First-principles data

r2SCAN predicts that CdPd₂Gd₂ [No. 127] has an average H binding energy at interstitial sites of 0.31 eV per atom, a ΔV/V0 on H insertion of 5.0 %, an inserted H per f.u. of 2, an energy of the H-filled structure relative to competing phases of 92 meV/atom and an average binding energy per inserted H atom of 0.31 eV.

r²SCAN+rVV10 gives Fe₃Bi₂Na₂F₁₇ [No. 2] a calculated density of 4.77 g/cm³, an energy above the lowest-energy combination of other phases of 47 meV/atom and an E_coh per atom of 4.23 eV per atom.

HSE06 gives MnRhO3 [R3] a computed Eg of 1.56 eV.

r2SCAN gives PbMnAs [No. 129] a magnetic moment per atom of 0.00 μB/atom.

r²SCAN+U predicts that FeMnAcSrO₆ [No. 216] has a ΔEf of -2.73 eV per atom.

r2SCAN gives Co₂NaKO₄ [No. 82] a ΔEf of -1.43 eV per atom.

r2SCAN gives NaCaBi [F-43m] a magnetic moment per atom of 0.00 μB/atom.

HSE06 predicts that MgBa₂H₆ [No. 164] has a ΔEf of -0.52 eV per atom.

r²SCAN+rVV10 gives HgSrSiS₄ [No. 82] a ΔEf of -1.15 eV per atom.

r²SCAN+rVV10 gives Rb3AuGe4 [Pmmn] a shear modulus G of 11 GPa and an elastic modulus of 28 GPa.

PBE predicts that willemite-II silicon nitride has a shear modulus G of 148 GPa and an elastic modulus of 372 GPa. Experiment gives Si3N4 (P63/m) a Young's modulus of 300 GPa (ceramic, hot-pressed tool material). Experiment gives Si3N4 (β, P63/m) a shear modulus of 122 GPa (ceramic, hot-pressed, directional average).

r²SCAN+rVV10 gives Gd₂Cl₃ (gadolinium sesquichloride) [No. 12] a magnetic moment per atom of 0.00 μB/atom.